| Formula | Symmetry | Case | Functional | Result |
|---|---|---|---|---|
| Mn$_{2}$SeS | P4/nmm | - | DFT (r2SCAN) | volume 22.9 A^3/atom |
| SnIBr | Pnma | - | r²SCAN+rVV10 | formation energy -0.67 eV per atom |
| VAg$_{2}$KS$_{4}$ | I-42m | - | hybrid DFT (HSE06) | calculated minimum direct band gap 0.63 eV |
| dicobalt phosphide | Fm-3m | double counting: fixed, kelvin: 600 | PBEsol+DMFT at 600 K with a fixed double counting, paramagnetic | paramagnetic DMFT band gap 0.0 eV; mass enhancement m*/m from DFT+DMFT 1.3; γ$_{DMFT}$ per f.u. 4.5 mJ/(mol K²); largest dynamically screened local magnetic moment along a single axis in the paramagnetic phase (DMFT) 0.1 Bohr magnetons; maximum instantaneous local moment along a single axis (DMFT) 1.37 Bohr magnetons |
| MgPt | P213 | - | DFT (PBE) | ρ 11.04 g/cm³; ΔE vs. competing phases 148 meV/atom; cohesive energy 4.22 eV per atom; N(E$_{F}$) 0.42 per eV per atom |
| SrOsH8 | Ccce | - | DFT (PBE) | calculated energy gap 3.67 eV |
| Ba2CeWO6 | Fm-3m | - | DFT (r2SCAN) | ρ 7.37 g/cm³; ΔE vs. competing phases 63 meV/atom; cohesive energy 6.34 eV per atom |
| TiCu$_{2}$Rb$_{2}$S$_{4}$ | P4$_{2}$/mcm | - | r²SCAN+rVV10 | formation energy -1.25 eV per atom |